gaseous RhOF, name: fluorooxorhodium; ωB97X-D3(BJ); Rh-O internuclear distance 1.680 angstrom; Rh-F internuclear distance 1.913 angstrom; F–Rh–O angle 180 degrees
gas-phase protolysis Rh(CH2CHCHCH2)Cp + HCOOH → Rh(CH2CHCHCH2)(HCOO) + CpH; ωB97X-D3(BJ); interatomic distance R(Rh-O) of the newly created bond in the first product 2.14 angstrom; BO_Mayer(Rh–O) of the new bond in product 1 0.78; first product's Hirshfeld charge on rhodium 0.36 e; newly formed H–C bond distance in product 2 1.11 angstrom; Mayer's bond order for the new hydrogen-carbon bond in the second-listed product 0.92